r²SCAN+rVV10 predicts that CsCuUSe3 (Cmcm) has a saturation magnetization of 0.13 T. r²SCAN gives TaFe5 (Cmmm) a saturation magnetization of 1.67 T and a spin polarization at the Fermi level of -11 %.